We ran ωB97X-D3(BJ) on the gas-phase reaction CoCp2 + C6H5OH → Co(OC6H5)Cp + CpH (second reactant: a molecular model of a phenolic hydroxyl; surface modeled: an oxidised carbon mask, or a resist) and found that its ΔS‡ at 298 K and 1 bar, quartet path, relative to separated reactants is -153.3 J/(mol K) and its ZPE contribution to the activation enthalpy ΔH‡ from separated reactants, quartet path is -11.5 kJ/mol.
We ran r2SCAN+rVV10 on the reaction InMe3 → InMe2* + Me* (dissociative adsorption) on Co(0001) clean surface (0.84 nm² cell) and found that its zero-point vibrational contribution to the energy of reaction, with the separated reactants as the zero of energy and the product as the final state is 0.00 eV.